Formula & Case & Method & Remark & Result \\
\hline
amorphous In-Ga oxide (In:Ga = 1:5) & Ga atom (bonded to 4 O; 2.83 Å from the defect) at interstitial H (charge -1; as a hydroxyl; nearest metals Ga at 2.3 Å, Ga at 2.6 Å, In at 2.7 Å, Ga at 2.8 Å and Ga at 3.1 Å) & LAK on r²SCAN geometries & such values missed their lab check; a learned potential made the glass; metals trap two of the electrons, and in HSE06 such forms are almost never as stable as charge +1 & gallium-71 quadrupolar coupling C_Q 7.3 MHz \\
amorphous Ga2O3 & Ga atom (bonded to 5 O; 2.67 Å from the defect) at interstitial H (charge +1; as a hydroxyl; nearest metals Ga at 2.4 Å, Ga at 2.4 Å, Ga at 2.6 Å, Ga at 2.7 Å and Ga at 3.4 Å) & HSE06 on r²SCAN geometries & such values missed their lab check; a learned potential made the glass & gallium-71 quadrupolar coupling C_Q -13.9 MHz \\
amorphous oxide of Ga and Zn in the atomic ratio 5:1 & Ga atom (bonded to 4 O at 1.83 to 1.88 Å), defect-free, melt-quenched sample 5 & LAK on r²SCAN geometries & such values missed their lab check; a learned potential made the glass & gallium-71 quadrupolar coupling C_Q -7.5 MHz \\
amorphous oxide of Ga and Zn in the atomic ratio 1:1 & Ga atom (bonded to 4 O at 1.81 to 1.90 Å), defect-free, melt-quenched sample 6 & r²SCAN with semicore states & such values missed their lab check; a learned potential made the glass & gallium-71 quadrupolar coupling C_Q -15.9 MHz \\
amorphous indium gallium zinc oxide with an atomic ratio of In:Ga:Zn = 3:2:1 & Ga atom (bonded to 4 O; 3.01 Å from the defect) at an O vacancy (charge 0; the missing O was bonded to 3 In; nearest metals In at 1.7 Å, In at 2.0 Å, In at 2.3 Å, Ga at 3.0 Å and Ga at 3.5 Å) & HSE06 on r²SCAN geometries & such values missed their lab check; a learned potential made the glass & gallium-71 quadrupolar coupling C_Q -14.9 MHz \\
amorphous oxide of Ga and Zn in the atomic ratio 2:1 & Ga atom (bonded to 4 O and 1 H; to 4 O without the defect; 2.17 Å from the defect) at an O vacancy with one H 3.4 Å away (charge +1; as H on metal; the missing O was bonded to 2 Ga and 1 Zn; the metals nearest to the vacant site are Ga at 1.7 Å, Ga at 2.0 Å, Zn at 2.1 Å, Ga at 3.3 Å and Zn at 3.4 Å) & LAK on r²SCAN geometries & such values missed their lab check; a learned potential made the glass & gallium-71 quadrupolar coupling C_Q 22.6 MHz \\
amorphous oxide of In and Ga in the atomic ratio 1:2 & Ga atom (bonded to 4 O; 2.41 Å from the defect) at an O vacancy (charge +2; the missing O was bonded to 1 In and 2 Ga; nearest metals Ga at 2.4 Å, In at 2.5 Å, Ga at 2.5 Å, In at 3.1 Å and Ga at 3.6 Å) & DFT (r2SCAN) & such values missed their lab check; a learned potential made the glass; includes a lasting rearrangement of the glass & gallium-71 quadrupolar coupling C_Q 24.1 MHz; asymmetry parameter of the nuclear quadrupole interaction 0.60 \\
amorphous indium gallium zinc oxide with an atomic ratio of In:Ga:Zn = 10:1:1 & Ga atom (bonded to 4 O; 2.77 Å from the defect) at an O vacancy holding one H (charge +1; as H on metal; the missing O was bonded to 2 Ga and 1 Zn; nearest metals Ga at 1.8 Å, Zn at 1.9 Å, Ga at 2.8 Å, Ga at 3.2 Å and In at 3.5 Å) & DFT (r2SCAN) & such values missed their lab check; a learned potential made the glass; the sign means little, as η is near 1 & gallium-71 quadrupolar coupling C_Q 17.6 MHz; asymmetry parameter of the nuclear quadrupole interaction 0.91 \\
amorphous In-Ga oxide (In:Ga = 2:1) & Ga atom (bonded to 5 O; 3.97 Å from the defect) at interstitial H (charge +1; as a hydroxyl; nearest metals In at 2.3 Å, In at 2.5 Å, In at 2.8 Å, In at 2.8 Å and In at 2.8 Å) & HSE06 on r²SCAN geometries & such values missed their lab check; a learned potential made the glass & gallium-71 quadrupolar coupling C_Q -16.4 MHz \\
amorphous In-Ga-Zn oxide (In:Ga:Zn = 1:3:2) & Ga atom (bonded to 4 O at 1.80 to 1.93 Å), defect-free, quenched sample 6 & LAK on r²SCAN geometries & such values missed their lab check; a learned potential made the glass & gallium-71 quadrupolar coupling C_Q -20.1 MHz \\
amorphous indium gallium zinc oxide with an atomic ratio of In:Ga:Zn = 1:3:6 & Ga atom (bonded to 4 O at 1.83 to 1.89 Å) (the 3rd highest in coupling of 3 such), defect-free, melt-quenched sample 5 & r²SCAN with semicore states & such values missed their lab check; a learned potential made the glass; the sign means little, as η is near 1 & gallium-71 quadrupolar coupling C_Q -17.6 MHz \\
amorphous indium gallium zinc oxide with an atomic ratio of In:Ga:Zn = 1:4:1 & Ga atom (bonded to 5 O; 3.38 Å from the defect) at an O vacancy holding two H (charge +2; as one H on metal and a hydroxyl; the missing O was bonded to 1 In, 1 Ga and 2 Zn; nearest metals Zn at 1.9 Å, Zn at 2.0 Å, Ga at 2.2 Å, In at 2.4 Å and Ga at 3.5 Å) & LAK on r²SCAN geometries & such values missed their lab check; a learned potential made the glass; the structure isn't a minimum in HSE06 & gallium-71 quadrupolar coupling C_Q -15.5 MHz \\
amorphous indium gallium zinc oxide with an atomic ratio of In:Ga:Zn = 2:3:1 & Ga atom (bonded to 4 O at 1.83 to 1.88 Å) (the higher in coupling of 2 such), defect-free, melt-quenched sample 8 & LAK on r²SCAN geometries & such values missed their lab check; a learned potential made the glass & gallium-71 quadrupolar coupling C_Q 20.5 MHz \\